Task: estimate the rev-vdW-DF2 result for the reaction MoOBr3* → MoOBr2* + Br* on Si-terminated Mo5Si3(110) (remark: the barrier may be too low, as DFT didn't follow the whole path).
Answer: molybdenum-bromine distance in the activated complex (bond being broken) 3.46 Å, abs(ν_imag) at the TS, rigid slab 48 cm^-1, net QTAIM charge on the adsorbate in the transition state -1.65 e and zero-point vibrational energy correction to the forward reaction barrier -0.01 eV